DFT results

Calculations on tetragonal NbPd4 (space group I4/m) with PET-OMat-S (machine-learned potential) yield a ΔH_f of -0.37 eV/atom.

With PBEsol, we obtain for tetragonal AgCuCdGeSe4 (space group I-4) a ΔH_f of -0.29 eV/atom.

With r2SCAN, we obtain for Sc3MgGa2 (space group P4/mmm) a ΔH_f of -0.47 eV/atom.

Calculations on hexagonal TiN (space group P-6m2) with LDA yield a ΔH_f of -1.80 eV/atom. As measured, TiN (rock-salt (B1), Fm-3m) has a formation enthalpy of -338 kJ/mol, or -1.75 eV/atom (293 K).

With r2SCAN, we obtain for monoclinic PtGeSTe (space group C2/m) a ΔH_f of -0.12 eV/atom.

Calculations on tetragonal Au4Ga3 (space group I4/mmm) with r2SCAN yield a ΔH_f of -0.14 eV/atom.

With MACE-MPA-0 (machine-learned potential), we obtain for RbGaGeBr5Cl (space group P1) a ΔH_f of -1.13 eV/atom.

With HSE06, we obtain for orthorhombic TiNb2CoIr2Al6 (space group Cmmm) a ΔH_f of -0.68 eV/atom.

With MACE-MPA-0 (machine-learned potential), we obtain for hexagonal Ca3AuAl3Si2 (space group P-62m) a ΔH_f of -0.53 eV/atom.

With HSE06, we obtain for rhombohedral YAsO3 (space group R3m) (remark: doubtful: it includes the strain energy of another functional's geometry) a ΔH_f of -2.51 eV/atom.

Calculations on monoclinic KNaIn2IBr3 (space group Pm) with HSE06 yield a ΔH_f of -1.21 eV/atom.

With HSE06, we obtain for rhombohedral Ba3SnS4O (space group R3m) a ΔH_f of -1.82 eV/atom.